When vacancy-mediated gold diffusion in RuTi [#221] (substitutional on the Ru site, paired with V_Ru) is calculated with DFT (r2SCAN) (remark: not checked against measurements), the solute–vacancy binding energy (positive = attractive) is 0.36 eV.
We ran rev-vdW-DF2 on a single In adatom on monolayer 1T-ZrS2 (remark: the same calculation in r2SCAN+rVV10 missed its lab check on metal adatoms) and found that its adsorption energy relative to the free atom (negative = bound) is -2.552 eV.